InGaZnO₄ (indium gallium zinc oxide) (space group P2/m), O interstitial adjacent to Mg incorporated on the Zn sublattice, ordered rows of Ga and Zn, defect charge +2, C1 point symmetry; DFT-r2SCAN; minimum O-O bond distance at the defect site 1.447 Å; average distance between the defect Mg atom and 3 neighboring O atoms 1.938 Å; net spin magnetic moment 0 Bohr magnetons
α-cristobalite SiO₂(101) surface with 4.9 single silanol groups per nm², O atom (in C2H6InO3; bonded to O and In; accepting an H bond from O) of the adsorbed product of the step O-InMe2* + O3 → O-InMe(OOOMe)* (earlier: InMe3 binds at O-H and loses Me as CH4), 0.61 nm⁻² coverage; r²SCAN+rVV10 (remark: the product may have lower forms); d(O–O) 1.43 Å; O–In bond length 2.11 Å; length of the hydrogen bond accepted from oxygen, measured between H and the acceptor 1.60 Å; Δz above the uppermost heavy atom of the adsorbate-free surface 1.5 Å